Calculated properties

| Crystal | Symmetry | System | Method | Result |
|---|---|---|---|---|
| Ag3TiF7 | R3m | - | PET-MAD-S 1.6 (machine-learned potential) | shear modulus (Hill average) 18.24 GPa; Young's modulus (Hill average) 50.10 GPa; elastic constant C11 88.39 GPa; elastic constant C12 47.97 GPa; elastic constant C13 55.24 GPa; elastic constant C33 104.3 GPa |
| tetragonal Al₄CN₂O | I-42m | pressurized to 3 GPa | TM | calculated band gap 1.96 eV |